[PBEsol on HSE06 geometries] InP, phosphorus on the indium site complexed with silicon on the indium site, charge +2, spin 1/2, about Cs symmetry, nucleus: P with 1 Si at 2.29 Å and 3 In at 2.62 Å, 3.78 Å from the atom with the most spin (remark: the isotropic part lacks core polarization; in a test radical the isotropic part was over 25% off the all-electron value): ³¹P isotropic hyperfine interaction a_iso = 68.2 MHz, ³¹P anisotropic hyperfine coupling constant b (A∥ = a + 2b) = 8.67 MHz
[DD-PBE0 on HSE06 geometries] GaP, cadmium on the gallium site complexed with a hydrogen interstitial defect, charge -1, spin 1/2, about C3v symmetry, nucleus: P with 3 Ga at 2.32 to 2.33 Å and 1 Cd at 2.50 Å, 5.6 Å from the atom with the most spin, mean of 3 alike (remark: this charge is never the stable one; the isotropic part lacks core polarization): ³¹P isotropic hyperfine interaction a_iso = 46.9 MHz, ³¹P anisotropic hyperfine coupling constant b (A∥ = a + 2b) = 4.51 MHz